- tetragonal Y2Mg2Fe (space group I4/mmm): DFT (r2SCAN) mean spins with what they induce (Fe) 1.92 μB
- Cs4CeY3Se8 (space group R-3m): r²SCAN+rVV10 field gradient Vzz (Y) 1.71 ×10²¹ V/m², field gradient's asymmetry (Y) 0.26
- hexagonal ZrVB4 (space group P6/mmm): DFT (r2SCAN) mean Bader basin volume (Zr) 11.6 Å³, mean Bader basin volume (V) 8.2 Å³, mean Bader basin volume (B) 8.5 Å³
- Ba4Mg3In (space group P4/mmm): DFT (r2SCAN) width of hyperbolic range 0.00 eV, mean interband ε2 from 800 to 2500 nm 26
- monoclinic Cs5RbI6 (space group C2/m): r²SCAN+rVV10 elastic constant (C44) 9.9 GPa, elastic constant (C55) 9.9 GPa, elastic constant (C66) 5.9 GPa, elastic constant (C15) -5.7 GPa, elastic constant (C25) 5.7 GPa, elastic constant (C35) 0.0 GPa
- trigonal RbNaSeO3 (space group P-3m1): DFT (r2SCAN) mean Bader charge (Rb) 0.84 e, mean Bader charge (Na) 0.90 e, mean Bader charge (Se) 1.94 e, mean Bader charge (O) -1.23 e
- C8H8S4 (space group P21/c): r²SCAN+rVV10 formation energy 0.01 eV/atom
- monoclinic NaBiIn2Br6 (space group P21/c): r²SCAN+rVV10 mean Bader basin volume (Na) 9.6 Å³, mean Bader basin volume (Bi) 21.7 Å³, mean Bader basin volume (In) 29.9 Å³, mean Bader basin volume (Br) 38.5 Å³
- tetragonal Ca5Rh2Sn (space group I4/mcm): DFT (r2SCAN) mean Bader charge (Ca) 1.28 e, mean Bader charge (Rh) -1.96 e, mean Bader charge (Sn) -2.48 e
- monoclinic RbSnClF2 (space group Cm): r²SCAN+rVV10 electron density of states mass 1.0 m_e, effective density of conduction states at 300 K 2.5e+19 per cm³, distance to the next conduction band 1.86 eV, hole mass 2.0 m_e, hole density of states mass 2.3 m_e, effective density of valence states at 300 K 8.7e+19 per cm³
- cubic Rb2NaIrH6 (space group Fm-3m), 193Ir Mössbauer spectrum: DFT (r2SCAN) isomer shift against Ir metal (Ir) -0.02 mm/s, quadrupole splitting (Ir) 0.00 mm/s
- triclinic C20H24N2O6 (space group P-1): r²SCAN+rVV10 field gradient Vzz (N) -7.38 ×10²¹ V/m², field gradient's asymmetry (N) 0.11, quadrupole coupling size (N) 3.65 MHz, highest NQR line (N) 2.83 MHz
- monoclinic NdY3S6 (space group P21/m): DFT (r2SCAN) distance to the next valence band 0.35 eV
- orthorhombic Y4Sb3S (space group Cmmm): r²SCAN+rVV10 states at the Fermi level per eV per atom of its element (Y 4d) 0.38, states at the Fermi level per eV per atom of its element (Sb 5s) 0.002, states at the Fermi level per eV per atom of its element (Sb 5p) 0.077, states at the Fermi level per eV per atom of its element (S 3p) 0.043
- monoclinic Cs2MoO2S2 (space group P21/c): r²SCAN+rVV10 distance to the next valence band 0.00 eV
- orthorhombic CoGa2Al (space group Cmcm): DFT (r2SCAN) reflectance (450 nm) 55 %, reflectance (550 nm) 54 %, reflectance (633 nm) 54 %, reflectance (650 nm) 55 %